Formula	Symmetry	Case	Functional	Remark	γ_surf [J m⁻²]
Ti3Se4	C2/m	(110) surface, 13.3 Å film	DFT (PBEsol)	-	0.89
Nb2Cu3O8(010) slab	P-1	film thickness 4.8 Å	HSE06 hybrid DFT	not the ground state; doubtful: it includes the strain energy of another functional's geometry	1.22
La3Mn2N5	Immm	(010) surface, 3.7 Å film	HSE06 hybrid DFT	not the ground state; doubtful: it includes the strain energy of another functional's geometry	1.03
ZnCsAs(010) slab	C2/m	film thickness 10.4 Å	HSE06 hybrid DFT	-	0.43
Bi4Pt3Te2(10-10) slab	P31m	film thickness 6.1 Å	r2SCAN meta-GGA	-	0.65
CoLaBN(100) slab	P4/nmm	film thickness 9.2 Å	MACE-MPA-0 (machine-learned potential)	-	1.73
D022 NbAl3	I4/mmm	(100) surface, 3.8 Å film	r2SCAN meta-GGA	-	2.17
Al3CuIr2Ru2(11-20) slab	R-3m	film thickness 6.3 Å	PET-OMAD-S (machine-learned potential)	-	2.26
MgNbCo2	P4/mmm	(110) surface, 8.6 Å film	HSE06 hybrid DFT	doubtful: it includes the strain energy of another functional's geometry	2.02
CdMgSeTe(11-20) slab	R3m	film thickness 6.6 Å	PET-MAD-S 1.6 (machine-learned potential)	-	0.39
PtRu6Ta5(001) slab	Immm	film thickness 6.3 Å	optPBE-vdW	doubtful: it includes the strain energy of another functional's geometry	2.76
In3PtY4(110) slab	P4/mmm	film thickness 5.0 Å	r2SCAN meta-GGA	-	0.92
CaKAs(100) slab	P4/nmm	film thickness 5.1 Å	DFT (PBEsol)	-	0.43
TiWHf2C4(11-20) slab	R3m	film thickness 7.9 Å	r2SCAN+SOC	doubtful: it includes the strain energy of another functional's geometry	3.37
CoSrGe2(11-20) slab	R-3m	film thickness 8.0 Å	HSE06 hybrid DFT	doubtful: it includes the strain energy of another functional's geometry	0.72
GaPd2La(11-20) slab	R-3m	film thickness 4.4 Å	r2SCAN meta-GGA	-	1.13